Calculated properties

compound, space group, case, functional, result
SrBaF₂, No. 166, "+3% (0001) biaxial strain, out-of-plane dimension fixed", optB86b-vdW, "density of states within about 0.2 eV of the Fermi level 0.271 states/eV per atom; mean Fermi velocity 2.652 10⁵ m/s; energy relative to the unstrained cell 11.56 meV/atom; mean in-plane stress, positive in tension 2.240 GPa"
AlZn₃Mg₂, No. 166, -, r2SCAN, "density of states within about 0.2 eV of the Fermi level 0.303 states/eV per atom; Drude plasma energy (mean over directions) 6.823 eV; Drude plasma energy (in the basal plane) 6.778 eV; Drude plasma energy (along c) 6.911 eV; resistivity times mean free path, ρλ (mean over directions) 10.88 10⁻¹⁶ Ω m²; resistivity times mean free path, ρλ (in the basal plane) 11.23 10⁻¹⁶ Ω m²"
SrSiP, No. 129, -, r2SCAN, density of states within about 0.2 eV of the Fermi level 0.290 states/eV per atom
CuV, No. 221, -, SCAN, density of states within about 0.2 eV of the Fermi level 0.679 states/eV per atom; mean Fermi velocity 2.083 10⁵ m/s